Calculated properties

| Crystal | Space group | Case | Theory | Remark | Result | measured |
|---|---|---|---|---|---|---|
| 1T-TiSSe | - | two-dimensional structure, 2 layers | r²SCAN+D3(BJ) | - | density of states within about 0.2 eV of the Fermi level 0.195 states/eV per atom | - |
| ordered Ba₂.₅Sr₂.₅Mg | C2/m | Sc-for-Sr substitution (13-fold site), 1 in 15 | WC | doubtful: it includes the strain energy of another functional's geometry | substitution energy 0.74 eV | - |
| TaNbCo₃Al₃ | P4mm | Ni-for-Co substitution (next to 4 Al, 4 Co and 4 Ta), 1 in 12 | r2SCAN | - | density of states within about 0.4 eV of the Fermi level 0.617 states/eV per atom; spin polarisation near the Fermi level -8.78 %; net spin moment of the cell 13.05 μB; largest spin moment on one atom 1.457 μB | - |
| BiSbSeTe₂ | - | Sn-for-Sb substitution in a sheet, 1 in 7 | r2SCAN | doubtful | electron affinity 4.90 eV | - |
| ZrIr4Sn6 | - | (001) film, about 10 Å thick (on the ordered crystal's own axes) | OFR2 | - | calculated band gap 0.00 eV | - |
| RuNi₇ | Fm3̄m | Pt-for-Ru substitution, 1 in 4 | MS1 | doubtful: it includes the strain energy of another functional's geometry | substitution energy -1.05 eV | - |
| TiSi3O8 | P3 | neutral O vacancy (site 4 of 4), 36-atom cell, from the pure elements | SOGGA | doubtful: it includes the strain energy of another functional's geometry | formation energy 5.26 eV | - |
| MgCo₅Ga₄ | P4/mmm | - | HISS | - | calculated band gap 0.00 eV | - |
| La₆In₂GaGe | F222 | - | LDA | - | volume 28.4 Å³/atom | - |
| Sr₂PdIn₂ | C2/m | - | PET-MAD-S 1.6 (machine-learned potential) | - | shear modulus (Hill average) 15.25 GPa; Young's modulus (Hill average) 40.40 GPa; Poisson's ratio (Hill average) 0.324; longitudinal speed of sound in a polycrystal 3.203 km/s; transverse speed of sound in a polycrystal 1.633 km/s; elastic Debye temperature 175.9 K | - |
| Sc₃Au₂Al₃Zn | Cm | - | PBEsol | - | formation energy -0.65 eV/atom | - |
| (010)-oriented YHfNi₂Al₄ surface | Amm2 | 4.1 Å film | r2SCAN | - | density of states within about 0.2 eV of the Fermi level 0.802 states/eV per atom | - |
| BaMoF6 | R-3m | (11-20) surface, 7.5 Å film | PBEsol | - | surface energy 0.13 J/m2 | - |
| (010)-oriented Sr₂UCu₂S₅ surface | C2/m | 3.9 Å film | HSEsol | - | calculated band gap 2.51 eV | - |
| stannite-type Cu₂CdSnS₄ | - | Lu-for-Cd substitution, 1 in 4 | HSE06 | doubtful | calculated widest gap near the Fermi level 0.905 eV | undoped Cu2CdSnS4 (I-42m): band gap 1.37 eV |
| Rh₃CuGa₄ | C2/m | Co-for-Rh substitution (12-fold site), 1 in 12 | PBEsol | - | density of states within about 0.4 eV of the Fermi level 0.342 states/eV per atom | - |